monoclinic C3H6O2 (P2_1/c, #14) by r²SCAN+rVV10 shifted to the HSE06 gap → refractive index in the long-wavelength limit 1.54, electronic dielectric constant 2.38, refractive index n (λ = 589 nm) 1.56, static electronic birefringence 0.130, birefringence value (Δn) at λ = 589 nm 0.136, Abbe's number 69
orthorhombic C6H5ClIN (P2_12_12_1, #19) by r²SCAN+rVV10 shifted to the HSE06 gap → refractive index in the long-wavelength limit 1.87, electronic dielectric constant 3.51, refractive index n (λ = 589 nm) 1.93, static electronic birefringence 0.324, birefringence value (Δn) at λ = 589 nm 0.363, Abbe's number 20
monoclinic K3MnZr2Te6 (C2/m, #12) by r²SCAN+rVV10 shifted to the HSE06 gap → refractive index in the long-wavelength limit 3.05, electronic dielectric constant 9.28, refractive index n (λ = 589 nm) 2.80, static electronic birefringence 0.665, birefringence value (Δn) at λ = 589 nm 1.110, direct absorption onset at α = 1 μm⁻¹ 0.77 eV
triclinic C30H24CuN6O10S2 (P-1, #2) by r²SCAN+rVV10 shifted to the HSE06 gap → refractive index in the long-wavelength limit 1.83, electronic dielectric constant 3.34, refractive index n (λ = 589 nm) 1.91, static electronic birefringence 0.316, birefringence value (Δn) at λ = 589 nm 0.394, direct absorption onset at α = 1 μm⁻¹ 3.87 eV